DFT results

When monoclinic Mn$_{5}$(TeO$_{3}$)$_{4}$Cl$_{2}$ (P2$_{1}$/c) is calculated with r²SCAN+U+rVV10, the total spin moment (SOC included) is 5.00 μB per formula unit.
When monoclinic Ba$_{6}$Ag$_{3}$Au (P2$_{1}$/m) is calculated with r2SCAN, the total spin moment (SOC included) is 0.58 μB per formula unit.
We ran r²SCAN+rVV10 on Ba2AuAl (R3m) and found that its total spin moment (SOC included) is 0.65 μB per formula unit.
We ran r²SCAN+U on W3O7(PO4) (P212121) and found that its total spin moment (SOC included) is 0.91 μB per formula unit.